HSE06 gives IrIn2 (Fm-3m) a density of states within about 0.2 eV of the Fermi level of 0.420 states/eV per atom and a mean Fermi velocity of 9.902 10⁵ m/s. r²SCAN gives a (010) film of CaMg2Cu2 (about 9 Å thick (on the ordered crystal's own axes), with Hg for the outermost Mg) a density of states within about 0.2 eV of the Fermi level of 0.531 states/eV per atom. r²SCAN+rVV10 predicts that the (110) facet of cubic NiCuAl2 (Fm-3m) (film thickness 4.1 Å) has a density of states within about 0.2 eV of the Fermi level of 0.323 states/eV per atom. HSE06 gives a (100)-oriented film of Ti2Pt (approximately 8 Å thick) a density of states within about 0.2 eV of the Fermi level of 0.673 states/eV per atom. HISS predicts that the (010) facet of monoclinic In4HgTe3 (P2/c) (film thickness 8.7 Å) has a density of states within about 0.2 eV of the Fermi level of 0.259 states/eV per atom. r²SCAN predicts that a (10-10)-oriented film of TiCr2 (around 8 angstroms thick, outermost chromium swapped out for iron) (remark: doubtful) has a density of states within about 0.2 eV of the Fermi level of 1.058 states/eV per atom, a spin polarisation near the Fermi level of -4.22 % and a largest spin moment on one atom of 2.515 μB. HISS gives the (110) surface of SrLa4Ag5 (P4/mmm) (5.3 Å film) a density of states within about 0.2 eV of the Fermi level of 0.923 states/eV per atom. SOGGA predicts that tetragonal Sr2Pt2Pd2P3 (I-4m2) has a density of states within about 0.2 eV of the Fermi level of 0.429 states/eV per atom. r²SCAN predicts that Nb5Mo4 (P-3m1) has a density of states within about 0.2 eV of the Fermi level of 0.622 states/eV per atom. r²SCAN predicts that a (11-20)-oriented film of PdNi (around 8 angstroms thick, outermost palladium swapped out for iron) has a density of states within about 0.2 eV of the Fermi level of 0.773 states/eV per atom, a spin polarisation near the Fermi level of -55.74 % and a largest spin moment on one atom of 3.456 μB. HSE06+D3(BJ) predicts that Hf2TaS3Se3 (R3) has a density of states within about 0.2 eV of the Fermi level of 0.340 states/eV per atom. r²SCAN predicts that the (10-10) facet of hexagonal RuAl6Si2 (P-62m) (film thickness 17.5 Å) has a density of states within about 0.2 eV of the Fermi level of 0.216 states/eV per atom. PBEsol predicts that the (100) facet of orthorhombic dicobalt nitride (Pnnm) (film thickness 6.3 Å) (remark: doubtful: the average over energy may be far from the value at the Fermi level itself, and can even change the other way) has a density of states within about 0.2 eV of the Fermi level of 1.207 states/eV per atom. r²SCAN gives the (100) facet of tetragonal CrRh2Co (I4/mmm) (film thickness 3.7 Å) a density of states within about 0.2 eV of the Fermi level of 1.427 states/eV per atom, a spin polarisation near the Fermi level of 0.74 % and a largest spin moment on one atom of 3.552 μB. HISS predicts that the (110) surface of Y3Ru2Au (P4/mmm) (7.2 Å film) has a density of states within about 0.2 eV of the Fermi level of 0.723 states/eV per atom. HISS+SOC predicts that the (001) facet of tetragonal TaNb2 (I4/mmm) (film thickness 4.9 Å) has a density of states within about 0.2 eV of the Fermi level of 0.643 states/eV per atom.